PBE0-D3(BJ)/SMD//B3LYP-D4 with no outer waters and a literature proton hydration energy gives the acid dissociation [Co(SO₄)(H₂O)₅] ⇌ [Co(SO₄)(OH)(H₂O)₄]⁻ + H⁺ in water (ligand, in any protonation state: sulfate) (remark: the same calculation in ωB97M-V/SMD missed its lab check; the method's mean absolute error on like measurements is 4.1 log units) a pKa value at 25 °C of 13.3.
HSE06 on r²SCAN geometries gives a Ga atom (neighbours O at 1.85, 1.86, 1.88 and 1.90 Å; nearest metal Ga at 2.85 Å; 1.86 Å from the defect) at an O vacancy (charge +1; the missing O was bonded to 3 Ga; nearest metals Ga at 1.7 Å, Ga at 1.9 Å, Ga at 2.0 Å, Ga at 3.1 Å and Ga at 3.4 Å) in Ga₂O₃ in the amorphous state (remark: a learned potential made the glass; this form is never the stable one in HSE06) a local s spin magnetization inside the PAW sphere of 0.012 electrons, a p spin population ρ_p inside the atom's PAW sphere of 0.011 electrons and a l = 2 spin population in the atom's PAW augmentation sphere of 0.008 electrons.